Computed values

Ga5N2P2As (Imm2), (100) surface, 5.5 Å film
functional: PBEsol
remark: doubtful
work function: 4.70 eV

Ti5GaSb2 (101) surface (I4/mcm), 11.5-Å-thick slab
functional: PBEsol
calculated band gap: 0.00 eV